Computed values

compound, case, theory, average Pt–N bond length [Å], average Pt–C bond length [Å], shortest C···H contact between neighbouring molecules [Å], shortest intermolecular H···H distance [Å], shortest N···H contact between neighbouring molecules [Å], shortest intermolecular Pt···Pt distance [Å]
solid Pt(C11H21N2)(allyl) (C11H21N2 has SMILES CC(=CC(C)=NC(C)C)[N-]C(C)C), "molecular crystal, space group P21/c, 4 formula units per primitive cell, hypothetical packing copied from the Pd analogue", rev-vdW-DF2, 2.086, 2.147, 2.70, 2.18, 2.75, 4.22